DFT results

a-SiO₂ slab with 4.1 surface OH per nm², tetrakis(dimethylamido)molybdenum adsorbed on a full inhibitor layer of bis(dimethylamino)dimethylsilane (bound by SiMe2(NMe2)2 + H* → SiC4H12N* + C2H7N; 2.1 per nm²), less one molecule per cell,, 1.45 nm² supercell, gas pressure 10 Pa / transition-state theory on HSE06-D3(BJ)//r2SCAN+rVV10 (remark: not checked against measurements; one patch of a glass that a learned potential made; the reference layer relaxed to a lower form; the slab has a lower form; with estimated vibrations) / log10 of the equilibrium fractional coverage by the intact molecule, ignoring reactions (250 °C) -7.5
clean tungsten (110) surface, triisobutylaluminium adsorbed on a full inhibitor layer of butanethiol (bound by BuSH → C4H9S* + ½ H2; 6.1 per nm²), less one molecule per cell,, 1.48 nm² supercell, gas pressure 10 Pa / transition-state theory on optB88-vdW//r2SCAN+rVV10 (remark: not checked against measurements; the reference layer relaxed to a lower form; with estimated vibrations) / log10 of the equilibrium fractional coverage by the intact molecule, ignoring reactions (250 °C) -6.5
clean copper (111) surface, (1,3-cyclohexadiene)(methylcyclopentadienyl)iridium adsorbed on a full inhibitor layer of aniline (bound by aniline → C6H6N* + ½ H2; 5.4 per nm²), less one molecule per cell,, 1.48 nm² supercell, gas pressure 10 Pa / transition-state theory on r2SCAN+rVV10 (remark: not checked against measurements; with estimated vibrations) / log10 of the equilibrium fractional coverage by the intact molecule, ignoring reactions (250 °C) -9.2
Mo(110)-(2×1)-O (0.5 ML, threefold hollow sites), tricarbonyl(trimethylenemethane)ruthenium adsorbed on a full inhibitor layer of butanethiol (bound by BuSH → C4H9S* + ½ H2; 5.0 per nm²), 1.82 nm² supercell, gas pressure 10 Pa / transition-state theory on rev-vdW-DF2//r2SCAN+rVV10 (remark: not checked against measurements; with estimated vibrations) / log10 of the equilibrium fractional coverage by the intact molecule, ignoring reactions (250 °C) -9.9
a-HfO₂ slab with 6.7 surface OH per nm², HfI4 adsorbed on a full inhibitor layer of (dimethylamino)trimethylsilane (bound by SiMe3(NMe2) + H* → SiC3H9* + C2H7N; 2.5 per nm²), less one molecule per cell,, 1.19 nm² supercell, gas pressure 10 Pa / transition-state theory on optB88-vdW//r2SCAN+rVV10 (remark: not checked against measurements; it binds more strongly between the inhibitors; one patch of a glass that a learned potential made; with estimated vibrations) / log10 of the equilibrium fractional coverage by the intact molecule, ignoring reactions (250 °C) -2.1
θ-TaN(0001) with 1 ML NH on the next-layer N sites, Mo(CO)6 adsorbed, 0.89 nm² supercell, gas pressure 10 Pa / transition-state theory on optB88-vdW//r2SCAN+rVV10 (remark: not checked against measurements; its electronic state is in doubt) / log10 of the equilibrium fractional coverage by the intact molecule, ignoring reactions (250 °C) -8.4
bare TiN(100), (cyclopentadienyl)indium adsorbed on a full inhibitor layer of butanethiol (bound by BuSH → C4H9S* + ½ H2; 5.6 per nm²), less one molecule per cell,, 1.78 nm² cell, gas at 10 Pa / transition-state theory on optB88-vdW//r2SCAN+rVV10 (remark: not checked against measurements; its electronic state is in doubt; the reference layer relaxed to a lower form; with estimated vibrations) / log10 of the equilibrium fractional coverage by the intact molecule, ignoring reactions (250 °C) -8.1
amorphous Si3N4 with 4.3 NH2 and 4.3 NH per nm², tetrakis(dimethylamido)hafnium adsorbed on a full inhibitor layer of pinacolborane (bound by HBpin + H* → BC6H12O2* + H2; 1.7 per nm²), less one molecule per cell,, 1.16 nm² cell, gas at 10 Pa / transition-state theory on HSE06-D3(BJ)//r2SCAN+rVV10 (remark: not checked against measurements; crowded by its periodic images; one patch of a glass that a learned potential made; the slab has a lower form; with estimated vibrations) / log10 of the equilibrium fractional coverage by the intact molecule, ignoring reactions (250 °C) -8.6
clean ruthenium (0001) surface, bis(ethylcyclopentadienyl)ruthenium adsorbed on a full inhibitor layer of benzoic acid (bound by PhCOOH → C7H5O2* + ½ H2; 1.9 per nm²), 1.57 nm² supercell, gas pressure 10 Pa / transition-state theory on rev-vdW-DF2//r2SCAN+rVV10 (remark: not checked against measurements; with estimated vibrations) / log10 of the equilibrium fractional coverage by the intact molecule, ignoring reactions (250 °C) -7.1
Ru(0001) surface covered by disordered RuO₂ with 3.8 OH/nm² (Ru native-oxide model), H2 adsorbed on a full inhibitor layer of bis(dimethylamino)dimethylsilane (bound by SiMe2(NMe2)2 + H* → SiC4H12N* + C2H7N; 1.9 per nm²), 1.57 nm² supercell, gas pressure 10 Pa / transition-state theory on optB88-vdW//r2SCAN+rVV10 (remark: r2SCAN+rVV10 missed its lab check on layers' densities and losses; its electronic state is in doubt; one patch of a glass that a learned potential made; the reference surface relaxed to a lower form) / log10 of the equilibrium fractional coverage by the intact molecule, ignoring reactions (250 °C) -7.9
amorphous WO3 with 4.1 OH per nm² (a model of tungsten's native oxide), MoO2Cl2 adsorbed on a full inhibitor layer of butylphosphonic acid (bound by BuPO3H2 + OH* → PC4H10O3* + H2O; 1.4 per nm²), less one molecule per cell,, 1.46 nm² cell, gas at 10 Pa / transition-state theory on optB88-vdW//r2SCAN+rVV10 (remark: not checked against measurements; one patch of a glass that a learned potential made; with estimated vibrations) / log10 of the equilibrium fractional coverage by the intact molecule, ignoring reactions (400 °C) -7.5
Si(100)-(2×1) with Cl-Si-Si-Cl surface dimers (one Cl per dimer atom), (1-ethyl-1,4-cyclohexadiene)(ethylbenzene)ruthenium adsorbed, 1.18 nm² supercell, gas pressure 10 Pa / transition-state theory on optB88-vdW//r2SCAN+rVV10 (remark: not checked against measurements; an electron probably moves on adsorption; crowded by its periodic images) / log10 of the equilibrium fractional coverage by the intact molecule, ignoring reactions (250 °C) -5.7
hydroxylated monoclinic ZrO2(-111), with 4.5 bridging OH per nm², carrying the product of O-H* + MoO2(acac)2 → O-MoO2(acac)* + Hacac, H2 adsorbed, 1.33 nm² supercell, gas pressure 10 Pa / transition-state theory on ωB97M-V//r2SCAN+rVV10 (remark: not checked against measurements) / log10 of the equilibrium fractional coverage by the intact molecule, ignoring reactions (250 °C) -7.6
clean amorphous Al₂O₃, tricarbonyl(trimethylenemethane)ruthenium adsorbed on a full inhibitor layer of (dimethylamino)trimethylsilane (bound by SiMe3(NMe2) → SiC4H12N* + CH3*; 0.9 per nm²), 1.11 nm² supercell, gas pressure 10 Pa / transition-state theory on ωB97M-V//r2SCAN+rVV10 (remark: not checked against measurements; one patch of a glass that a learned potential made; with estimated vibrations) / log10 of the equilibrium fractional coverage by the intact molecule, ignoring reactions (250 °C) -5.2